hydroxylated α-cristobalite SiO2(101) (single silanols, 4.9 OH/nm²), Cl atom (in CHCl3MoO2; bonded to Mo; Cl-Mo 2.29 Å; one of 2 alike) of the adsorbed product of the step O-MoCl4* + HCOOH → O-MoCl3(O2CH)* + HCl (earlier: MoCl5 binds at O-H and loses Cl as HCl), adsorbed at an areal density of 0.61/nm² by HSE06 ΔSCF on r²SCAN+rVV10 geometries (remark: not checked against measurements; the product may have lower forms) → core-level Cl 2p3/2 binding-energy shift (relative to Cl bonded to H in gaseous HCl) -2.49 eV
clean (110) surface of molybdenum, Cl atom (bonded to Si, and to Mo of the surface) of intact adsorbed SiH2Cl2, adsorbed at an areal density of 0.89/nm² by PBEsol ΔSCF on r²SCAN+rVV10 geometries (remark: not checked against measurements; at best metastable, as a reacted form is lower) → core-level Cl 2p3/2 binding-energy shift (relative to Cl bonded to Si in gaseous SiH2Cl2, after adding the adsorbate-free surface's work function) -2.81 eV
Ru(0001) with a quarter monolayer of atomic oxygen adsorbed at hcp hollows in a (2×2) arrangement, Cl atom (bonded to 3 Ru of the surface) of reacted TiCl4 (split into Cl3Ti (on O and Ru) and Cl (on Ru)), adsorbed at an areal density of 0.99/nm² by PBEsol ΔSCF on r²SCAN+rVV10 geometries (remark: not checked against measurements; other products may be lower) → core-level Cl 2p3/2 binding-energy shift (relative to Cl bonded to Ti in gaseous TiCl4, after adding the adsorbate-free surface's work function) -1.84 eV
clean (-111) face of HfO2 in the monoclinic phase, Cl atom (in ClMoO2; bonded to Mo) of the adsorbed product of the step MoO2Cl2 → MoO2Cl* + Cl*, adsorbed at an areal density of 0.76/nm² by PBEsol ΔSCF on r²SCAN+rVV10 geometries (remark: not checked against measurements; the product may have lower forms) → core-level Cl 2p3/2 binding-energy shift (relative to Cl bonded to Mo in gaseous MoO2Cl2) -1.66 eV
H-terminated Si(100)-(2×1) (one H per dimer atom), Cl atom (in Cl3Ge; bonded to Ge; one of 3 alike) of reacted GeCl4 (split into Cl3Ge (on Si) and Cl (on Si)), adsorbed at an areal density of 0.85/nm² by HSE06 ΔSCF on r²SCAN+rVV10 geometries (remark: not checked against measurements; other products may be lower) → core-level Cl 2p3/2 binding-energy shift (relative to Cl bonded to Ge in gaseous GeCl4) -2.87 eV
clean (110)-oriented RuAl surface, Cl atom (bonded to Al and 2 Ru of the surface) of reacted TaCl5 (split into Cl4Ta (on Al and Ru) and Cl (on Al and Ru)), adsorbed at an areal density of 1.00/nm² by PBEsol ΔSCF on r²SCAN+rVV10 geometries (remark: not checked against measurements; other products may be lower) → core-level Cl 2p3/2 binding-energy shift (relative to Cl bonded to Ta in gaseous TaCl5, the mean over its unlike such atoms, after adding the adsorbate-free surface's work function) -2.17 eV
clean α-Al2O3(0001), Cl atom (in Cl5Si2; bonded to Si, and to Al of the surface; Cl-Si 2.39 Å, Cl-surface Al 2.39 Å) of reacted Si2Cl6 (split into Cl5Si2 (on Al and O) and Cl (on Al)), adsorbed at an areal density of 0.73/nm² by HSE06 ΔSCF on r²SCAN+rVV10 geometries (remark: not checked against measurements; other products may be lower) → core-level Cl 2p3/2 binding-energy shift (relative to Cl bonded to Si in gaseous Si2Cl6) -2.70 eV
(111) face of TiN with a full O adlayer, one-third H-capped, occupying the positions of the missing next N layer, Cl atom (bonded to Mo, and to Ti of the surface; Cl-Mo 2.61 Å, Cl-surface Ti 2.39 Å) of intact adsorbed MoOCl4, adsorbed at an areal density of 1.08/nm² by RPBE ΔSCF on r²SCAN+rVV10 geometries (remark: not checked against measurements; an idealized termination; a bond of the surface opens) → core-level Cl 2p3/2 binding-energy shift (relative to Cl bonded to Mo in gaseous MoOCl4, after adding the adsorbate-free surface's work function) -3.81 eV
clean (111) surface of rhodium, Cl atom (in AlCl2; bonded to Al, and to Rh of the surface) of the adsorbed product of the step AlCl3 → AlCl2* + Cl*, adsorbed at an areal density of 1.01/nm² by RPBE ΔSCF on r²SCAN+rVV10 geometries (remark: not checked against measurements; the product may have lower forms) → core-level Cl 2p3/2 binding-energy shift (relative to Cl bonded to Al in gaseous AlCl3, after adding the adsorbate-free surface's work function) -2.91 eV
clean amorphous InGaZnO4, Cl atom (bonded to Ga of the surface) of reacted SiH2Cl2 (split into ClH2Si (on O and Zn) and Cl (on Ga)), adsorbed at an areal density of 0.86/nm² by PBEsol ΔSCF on r²SCAN+rVV10 geometries (remark: not checked against measurements; one small patch, and a learned potential made the glass; other products may be lower) → core-level Cl 2p3/2 binding-energy shift (relative to Cl bonded to Si in gaseous SiH2Cl2) -1.79 eV
clean NiSi(010) (Pnma setting, b the shortest axis), Cl atom (bonded to Hf, and to Ni of the surface; one of 2 alike) of intact adsorbed HfCl4, adsorbed at an areal density of 0.89/nm² by RPBE ΔSCF on r²SCAN+rVV10 geometries (remark: not checked against measurements; the thin slab distorts; the surface is metastable, as it has a lower form) → core-level Cl 2p3/2 binding-energy shift (relative to Cl bonded to Hf in gaseous HfCl4, after adding the adsorbate-free surface's work function) -2.51 eV
uncovered (111) face of CoSi2 with a terminal silicon–cobalt–silicon trilayer, Cl atom (bonded to Si; one of 2 alike) of intact adsorbed SiCl2, adsorbed at an areal density of 0.91/nm² by RPBE ΔSCF on r²SCAN+rVV10 geometries (remark: not checked against measurements) → core-level Cl 2p3/2 binding-energy shift (relative to Cl bonded to Si in gaseous SiCl2, after adding the adsorbate-free surface's work function) -2.05 eV
clean (-111) face of ZrO2 in the monoclinic phase, Cl atom (bonded to 2 Zr of the surface; one of 2 alike) of the adsorbed product of the step HfCl3* → HfCl2* + Cl* (earlier: HfCl4 dissociates at its bond to Cl), adsorbed at an areal density of 0.75/nm² by HSE06 ΔSCF on r²SCAN+rVV10 geometries (remark: not checked against measurements; the product may have lower forms) → core-level Cl 2p3/2 binding-energy shift (relative to Cl bonded to Hf in gaseous HfCl4) -2.95 eV
clean (110) surface of tungsten, Cl atom (in Cl4Mo; bonded to Mo, and to 3 W of the surface; one of 2 alike) of the adsorbed product of the step MoCl5 → MoCl4* + Cl*, adsorbed at an areal density of 0.88/nm² by PBEsol ΔSCF on r²SCAN+rVV10 geometries (remark: not checked against measurements; the product may have lower forms) → core-level Cl 2p3/2 binding-energy shift (relative to Cl bonded to H in gaseous HCl, after adding the adsorbate-free surface's work function) -2.79 eV
clean (110)-oriented NiAl surface, Cl atom (bonded to Ti, and to Al of the surface; one of 4 alike) of intact adsorbed TiCl4, adsorbed at an areal density of 1.08/nm² by r²SCAN ΔSCF on r²SCAN+rVV10 geometries (remark: not checked against measurements) → core-level Cl 2p3/2 binding-energy shift (relative to Cl bonded to Ti in gaseous TiCl4, after adding the adsorbate-free surface's work function) -2.45 eV, initial-state part of the Cl 2p3/2 shift (relative to Cl bonded to Ti in gaseous TiCl4, after adding the adsorbate-free surface's work function) -0.17 eV, final-state (screening) part of the Cl 2p3/2 shift (relative to Cl bonded to Ti in gaseous TiCl4, after adding the adsorbate-free surface's work function) -2.28 eV
(0001)-oriented β-Si3N4 with surface concentrations of 6.0 × 10¹⁴ NH2/cm² and 6.0 × 10¹⁴ NH/cm², Cl atom (in Cl2Si; bonded to Si; one of 2 alike) of the adsorbed product of the step N-SiCl3* + H → N-SiCl2* + HCl (earlier: SiCl4 binds at N-H and loses Cl as HCl), adsorbed at an areal density of 0.67/nm² by PBEsol ΔSCF on r²SCAN+rVV10 geometries (remark: not checked against measurements; the product may have lower forms) → core-level Cl 2p3/2 binding-energy shift (relative to Cl bonded to Si in gaseous SiCl4) -2.78 eV
clean (111) surface of iridium, Cl atom (in Cl2Ti; bonded to Ti, and to Ir of the surface) of the adsorbed product of the step TiCl3* → TiCl2* + Cl* (earlier: TiCl4 dissociates at its bond to Cl), adsorbed at an areal density of 0.98/nm² by RPBE ΔSCF on r²SCAN+rVV10 geometries (remark: not checked against measurements; the product may have lower forms) → core-level Cl 2p3/2 binding-energy shift (relative to Cl bonded to Ti in gaseous TiCl4, after adding the adsorbate-free surface's work function) -1.99 eV